First-principles data

At the HSE06 on r²SCAN geometries level, a Ga atom (bonded to 4 O at 1.81 to 1.94 Å) in amorphous In-Ga-Zn oxide (In:Ga:Zn = 1:4:1) (defect-free, quenched sample 5) (remark: such values missed their lab check; a learned potential made the glass) shows a C_Q(⁷¹Ga) of 18.0 MHz.
At the HSE06 on r²SCAN geometries level, a Ga atom (bonded to 4 O; 3.32 Å from the defect) at interstitial H (charge +1; as a hydroxyl; nearest metals Ga at 2.4 Å, Ga at 2.5 Å, In at 2.5 Å, Ga at 2.7 Å and Ga at 3.3 Å) in a-In-Ga-O (cation ratio In:Ga = 1:5) (remark: such values missed their lab check; a learned potential made the glass; the sign means little, as η is near 1) shows a C_Q(⁷¹Ga) of 16.4 MHz.